When the 193Ir Mössbauer spectrum of Fe2NiIr (space group Pmmm, #47) is calculated with DFT-r2SCAN, the quadrupole splitting (Ir) is 2.72 mm/s, the field gradient Vzz (Ir) is 17.4 ×10²¹ V/m² and the field gradient's asymmetry (Ir) is 0.28.
When the 197Au Mössbauer spectrum of AuRhF6 (space group C2/m, #12) is calculated with r2SCAN+rVV10, the quadrupole splitting (Au) is 4.40 mm/s, the field gradient Vzz (Au) is 37.1 ×10²¹ V/m² and the field gradient's asymmetry (Au) is 0.87.
We ran DFT-r2SCAN on the 193Ir Mössbauer spectrum of La8IrZn2 (space group C2/m, #12) and found that its quadrupole splitting (Ir) is 0.77 mm/s, its field gradient Vzz (Ir) is 4.36 ×10²¹ V/m² and its field gradient's asymmetry (Ir) is 0.95.
When the 197Au Mössbauer spectrum of BaPdAuSb2 (space group P21/m) is calculated with r2SCAN+rVV10, the quadrupole splitting (Au) is -0.45 mm/s, the field gradient Vzz (Au) is -4.28 ×10²¹ V/m² and the field gradient's asymmetry (Au) is 0.06.
When the 193Ir Mössbauer spectrum of Y3Ir2Ga2 (space group Pbcm, #57) is calculated with DFT-r2SCAN, the quadrupole splitting (Ir) is 5.51 mm/s, the field gradient Vzz (Ir) is 35.1 ×10²¹ V/m² and the field gradient's asymmetry (Ir) is 0.34.
When the 197Au Mössbauer spectrum of Ag5Au (space group Cmmm, #65) is calculated with DFT-r2SCAN, the quadrupole splitting (Au) is -0.04 mm/s.
When the 197Au Mössbauer spectrum of EuAuP (space group P63/mmc) is calculated with DFT-r2SCAN, the quadrupole splitting (Au) is 4.77 mm/s, the field gradient Vzz (Au) is 45.0 ×10²¹ V/m² and the field gradient's asymmetry (Au) is 0.00.
We ran DFT-r2SCAN on the 193Ir Mössbauer spectrum of Ti3IrPd2 (space group P4/mmm) and found that its quadrupole splitting (Ir) is 1.11 mm/s, its field gradient Vzz (Ir) is 7.23 ×10²¹ V/m² and its field gradient's asymmetry (Ir) is 0.00.